r²SCAN gives yttrium scandium silver sulfide (YSc2Ag3S6) (space group P31m, #157) a bulk modulus of 70 GPa.

r²SCAN+SOC gives a (001) slab of Ta5Mo2 intermetallic (space group C2/m, #12) (7.2 Å film) a work function of 3.7 eV.

LDA predicts that a sheet of CaSn2Br6 (space group C2/m) (3 layers) has an electron affinity of 4.4 eV.

HSE06 gives a (11-20) slab of sodium strontium oxide (Na2SrO2) (space group P-3m1, #164) (5.6 Å film) a mean distance to the nearest neighbour of 2.310 Å, a distance between the film's outermost nuclei of 3.986 Å and a shortest distance between two atoms of 2.205 Å.

r²SCAN+SOC predicts that Hf3Zr3FeBi2 intermetallic (space group P31m, #157) has a density of states within about 0.4 eV of the Fermi level of 0.847 states/eV per atom.

SCAN+rVV10 gives neutral interstitial O (O_{i}) in SnSiO3 (space group R-3, #148) (30-atom cell) a calculated widest gap near the Fermi level of 2.668 eV and a calculated gap between filled and empty levels of 2.668 eV.

r²SCAN predicts that neutral interstitial Ga (Ga_{i}) in gold gallium telluride (AuGa5Te8) (space group C2, #5) (56-atom cell) has a calculated widest gap near the Fermi level of 0.320 eV and a calculated gap between filled and empty levels of 0.000 eV.

r²SCAN predicts that the (010) surface of ZnTe (space group Pmmn) (6.6 Å film) has an electron affinity of 3.6 eV. When ZnTe (zincblende, F-43m) is measured, the electron affinity is 3.53 eV (300 K).

PBEsol gives a neutral Co-on-Ta antisite in TaCo2B4 (space group Immm) (35-atom cell) a density of states within about 0.4 eV of the Fermi level of 0.410 states/eV per atom, a spin polarisation near the Fermi level of -7.57 %, a net spin moment of the cell of 1.812 μB and a largest spin moment on one atom of 1.077 μB.

PBEsol gives a (110) slab of ScTiPd2 intermetallic (space group P4/mmm, #123) (6.7 Å film) a surface energy of 1.4 J/m².

r²SCAN predicts that Hf2TaMoSi2 (space group Pmn21) has a density of states within about 0.4 eV of the Fermi level of 0.265 states/eV per atom.

PBEsol predicts that a neutral P-on-Se antisite defect (PSe) (site 2 of 2) in Y6GeP2Se3 (space group P-1, #2) (36-atom cell, from the pure elements) (remark: doubtful: it relaxed to a cell whose proportions differ from the given one's by over 8%) has a formation energy of 0.5 eV.

PBEsol predicts that Ti5Ru4Cu intermetallic (space group P4/m, #83) has a bulk modulus of 212 GPa.

DSH predicts that Ga substituting for Si (site 1 of 2) in δ′-SrSiO3 (space group P21/c) (1 in 8) has a calculated gap between filled and empty levels of 5.125 eV, a net spin moment of the cell of 1 μB and a largest spin moment on one atom of 0.846 μB.

LDA predicts that a neutral La vacancy in La2Sc2Bi2P (space group I4/mmm) (35-atom cell) has a density of states within about 0.4 eV of the Fermi level of 0.771 states/eV per atom.

LDA predicts that Sb substituting for Mg (SbMg) (12-fold site) in magnesium heptaboride (space group C2/m, #12) (1 in 8) (remark: doubtful: it includes the strain energy of another functional's geometry) has a substitution energy of 6.6 eV.

HSE06 predicts that Br substituting for S (BrS) (site 2 of 2) in Zn3S2Se (space group P-4m2, #115) (1 in 16) has a calculated widest gap near the Fermi level of 2.542 eV and a calculated gap between filled and empty levels of 0.000 eV.

HSE06 predicts that Fe3Ni2Cu intermetallic (space group C2, #5) has a net magnetic moment of 1.8 μB per atom.

r²SCAN predicts that Sr3BaLiB3N6 (space group R-3m, #166) has a formation energy of -1.3 eV per atom.

PET-MAD-S 1.6 (machine-learned potential) predicts that neutral N in an interstitial position (N_{i}) in lanthanum nickel germanide (LaNi6Ge4) (space group P-6m2, #187) (33-atom cell, from the pure elements) has a formation energy of 1.6 eV.

r²SCAN gives titanium tantalum germanide (TiTaGe) (space group P-62m, #189) a density of states within about 0.4 eV of the Fermi level of 0.737 states/eV per atom.

PET-OMAD-S (machine-learned potential) gives Al2GaIn7P6As4 (space group C2, #5) a volume of 25 Å³ per atom.

rev-vdW-DF2 predicts that an isolated sheet of calcium hydride iodide (space group P4/nmm, #129) (2 layers) has an ionization potential of 6.5 eV.

r²SCAN predicts that a neutral Rh vacancy defect (VRh) (site 2 of 3) in lanthanum rhodium silver arsenide (La2Rh4AgAs3) (space group P-4m2, #115) (30-atom cell) has a density of states within about 0.4 eV of the Fermi level of 0.536 states/eV per atom.